crystal  system  theory  remark  initial-state gallium 1s core-electron binding energy minus its mean value in the film without defects [eV]  initial-state Ga 1s core-level shift (CLS) from the same atom's binding energy in the pristine structure [eV]
amorphous InGaZnO4 of low density (4.75 g/cm³)  Ga atom (bonded to 4 O; 2.05 Å from the defect) at an O vacancy (charge 0; the missing O was bonded to 2 Ga and 1 Zn; nearest metals Ga at 2.1 Å, Ga at 2.4 Å, Zn at 2.6 Å, In at 3.6 Å and In at 3.6 Å)  DFT-r2SCAN  not checked against measurements; a learned potential made the glass; with the core hole its sign may differ  0.52  0.06
non-crystalline In–Ga–Zn oxide with [In]:[Ga]:[Zn] = 1:1:2  Ga atom (bonded to 5 O; 2.94 Å from the defect) at interstitial H (charge -1; as a hydroxyl; nearest metals Zn at 2.3 Å, Zn at 2.4 Å, In at 2.5 Å, Ga at 2.6 Å and Ga at 2.8 Å)  DFT-r2SCAN  not checked against measurements; a learned potential made the glass; it may ionize in a larger cell; metals trap two of the electrons, and in HSE06 such forms are almost never as stable as charge +1; without the cell's charged background, about 0.2 eV higher per unit of positive charge; with the core hole its sign may differ  0.28  -0.17
amorphous Ga2O3  Ga atom (bonded to 4 O; 3.50 Å from the defect) at interstitial H (charge +1; as a hydroxyl; nearest metals Ga at 2.4 Å, Ga at 2.4 Å, Ga at 2.7 Å, Ga at 2.7 Å and Ga at 2.7 Å)  DFT-r2SCAN  not checked against measurements; a learned potential made the glass; without the cell's charged background, about 0.2 eV higher per unit of positive charge; with the core hole its sign may differ  0.29  0.01